First-principles data

We ran HSE06+D3 on Ga3 S1 Se2 (C2/m) and found that its calculated bandgap is 2.52 eV.

When As1 Fe17 Ga6 Sc6 (Fm-3m) is calculated with r²SCAN, the ΔH_f is -0.25 eV per atom.

When SrLa2O2(O2)2 (C2/m) is calculated with r²SCAN, the ΔH_f is -2.78 eV per atom.

When Bi1 I1 O2 Sr1 (Cmcm) is calculated with r²SCAN, the ΔH_f is -2.02 eV per atom.